Calculated properties

At the r2SCAN meta-GGA level, Cu at the Zr position (Cu_Zr) in monoclinic ZrO2 (#14) (lowest-energy configuration for each charge state) (remark: not checked against measurements) shows a lowest principal value of the force dipole tensor at defect charge q = -3, Fermi level at the top of the valence band (positive when it dilates the crystal) of 4.5 eV, an elastic dipole P_mid (intermediate eigenvalue, positive for outward expansion of the crystal), charge -3, EF = VBM of 6.0 eV and a largest eigenvalue of the defect force-dipole tensor at charge -3, with the Fermi level at the valence band edge (positive when the defect expands the lattice) of 17.5 eV.

According to HSE06 hybrid DFT, a complex of N at the O position and Sn at the Ga position (N_O–Sn_Ga) in InGaZnO4 (#10) (ordered cations, ground-state configuration in each charge state) (remark: the supercell may bias an open shell's anisotropy; not checked against measurements) has a lowest principal value of the force dipole tensor at defect charge q = +1, Fermi level at the top of the valence band (positive when it dilates the crystal) of 8.8 eV, an elastic dipole P_mid (intermediate eigenvalue, positive for outward expansion of the crystal), charge +1, EF = VBM of 9.8 eV and a largest eigenvalue of the defect force-dipole tensor at charge +1, with the Fermi level at the valence band edge (positive when the defect expands the lattice) of 15.8 eV.

At the HSE06 hybrid DFT level, a complex of C at the N position and a vacancy on the N sublattice (C_N–V_N) in β-Si3N4 (lowest-energy configuration for each charge state) (remark: not checked against measurements) shows a lowest principal value of the force dipole tensor at defect charge q = +2, Fermi level at the top of the valence band (positive when it dilates the crystal) of 5.6 eV, an elastic dipole P_mid (intermediate eigenvalue, positive for outward expansion of the crystal), charge +2, EF = VBM of 14.3 eV and a largest eigenvalue of the defect force-dipole tensor at charge +2, with the Fermi level at the valence band edge (positive when the defect expands the lattice) of 22.4 eV.

According to HSE06 hybrid DFT, Fe at the Mg position (Fe_Mg) in rock salt MgO (lowest-energy configuration for each charge state) (remark: the supercell may bias an open shell's anisotropy; not checked against measurements) has a P_min (q = 0), lowest principal value of the elastic dipole tensor Pij (P > 0 for expansion) of 0.6 eV, a second-largest principal component of the elastic dipole tensor for charge state 0 (positive if the defect expands the lattice) of 2.7 eV and a highest principal component of the elastic dipole tensor, P_max (charge state 0, positive for expansion of the host) of 2.7 eV.

At the RPBE level, a Zr-vacancy complex (Zr_Mo–V_Mo) in bcc Mo (lowest-energy structure on the migration pathway) (remark: the same calculation in PBEsol missed its lab check) shows a lowest eigenvalue of the elastic dipole tensor (positive for lattice expansion) of -3.7 eV, a median of the three elastic dipole tensor eigenvalues (positive when the crystal tends to expand) of 1.1 eV and a highest principal component of the elastic dipole tensor, P_max (positive for expansion of the host) of 1.1 eV.

At the RPBE level, Sb at the Cu position (Sb_Cu) in C16 CuAl2 (remark: not checked against measurements) shows a lowest eigenvalue of the elastic dipole tensor (positive for lattice expansion) of 10.5 eV, a median of the three elastic dipole tensor eigenvalues (positive when the crystal tends to expand) of 10.5 eV and a highest principal component of the elastic dipole tensor, P_max (positive for expansion of the host) of 17.9 eV.

According to r2SCAN meta-GGA, interstitial In in Si2N2O (Cmc21) (in the lowest form on its migration path) (remark: not checked against measurements) has a lowest principal value of the force dipole tensor at defect charge q = +1, Fermi level at the top of the valence band (positive when it dilates the crystal) of 7.5 eV, an elastic dipole P_mid (intermediate eigenvalue, positive for outward expansion of the crystal), charge +1, EF = VBM of 9.4 eV and a largest eigenvalue of the defect force-dipole tensor at charge +1, with the Fermi level at the valence band edge (positive when the defect expands the lattice) of 14.3 eV.

According to DFT (PBEsol), a complex of Be at the Al position and a vacancy on the Al sublattice (Be_Al–V_Al) in wurtzite AlN (#186) (lowest-energy structure on the migration pathway) (remark: the pair may not be bound; a rival form or path lies close; not checked against measurements) has a lowest principal value of the force dipole tensor at defect charge q = -4, Fermi level at the top of the valence band (positive when it dilates the crystal) of -23.9 eV, an elastic dipole P_mid (intermediate eigenvalue, positive for outward expansion of the crystal), charge -4, EF = VBM of 21.0 eV and a largest eigenvalue of the defect force-dipole tensor at charge -4, with the Fermi level at the valence band edge (positive when the defect expands the lattice) of 21.8 eV.